Calculated properties

compound & space group & case & functional & remark & result \\
\hline
dissociation of adsorbed O$_2$ into 2 adsorbed O on Ru(10$\bar{1}$5) precovered with 1.2 2,4-dimethylpentadienyl per nm² & - & 1.69 nm² cell, dmpd: 2,4-dimethylpentadienyl & optB88-vdW//rev-vdW-DF2 & the same calculation in rev-vdW-DF2 missed its lab check on clean surfaces' barriers; the clean surface's value is doubtful; the clean surface's cell may differ in width & ΔE$_{TS}$ relative to the clean surface (gas-phase reference for both) -0.15 eV \\
diamond cubic Si & Fd-3m & Bi on Si's site next to Se on Si's site, in its lowest form at each charge & HSE06 & - & trap level E$_t$ − E$_v$ (+/0) 0.99 eV; shift per unit pressure of the (+1/0) defect level measured from the valence band edge, E$_T$ − E$_V$ -5 meV/GPa; pressure coefficient of the (+1/0) transition level relative to the conduction band, as depth below the CBM -12 meV/GPa \\